First-principles data

Q: What does PBEsol on r2SCAN+rVV10 geometries give for rocksalt MgO with 1 Zr_Mg and 2 Li_Mg per 16 f.u. (most stable configuration found, fully relaxed, monoclinic Cm, pseudocubic a ≤ b ≤ c) (remark: not checked against measurements)?
A: The average magnesium Born charge along a is 1.99 e, the mean Mg BEC along b is 1.99 e, the Born effective charge along c averaged over all Mg ions is 1.97 e, the average lithium Born charge along a is 1.07 e, the mean Li BEC along b is 1.08 e and the Born effective charge along c averaged over all Li ions is 1.17 e.